First-principles data

We ran HSE06-D3(BJ)//r2SCAN+rVV10 on the etch step (*O)3SiF + HF(g) + HF(g) → (*O)2SiF2 + *OH + HF(g) (HF breaking the Si-O back bond, with a second HF as the proton's relay) on a-SiO2 surface, OH coverage 4.1 nm⁻² (initial bond lengths at one Si site: Si–F 1.59 Å, Si–O 1.60, 1.62, 1.63 Å, cell area 1.45 nm²) (remark: not checked against measurements; a better way to the gas may need less; one patch of a glass that a learned potential made; one site of one small amorphous model; the reference surface relaxed to a lower form; the surface is metastable, as it has a lower form) and found that its desorption energy of the gaseous product is 0.42 eV.